First-principles data

Compound  Space group  System  Method  Remark  Surface energy per unit area [J m⁻²]
HfTaNb(100) surface  I4mm, tetragonal  5.0 Å film  HISS  doubtful: it includes the strain energy of another functional's geometry  2.16
Ag5Se(10-10) surface  P-62m, hexagonal  8.7 Å film  HSE06 hybrid DFT  doubtful: it includes the strain energy of another functional's geometry  0.56
Cs2AgAuTe2(11-20) surface  P-6m2, hexagonal  9.5 Å film  DFT (PBEsol)  -  0.25
ZrRuRhGa(110) surface  F-43m, cubic  11.0 Å film  rev-vdW-DF2  doubtful: it includes the strain energy of another functional's geometry  2.23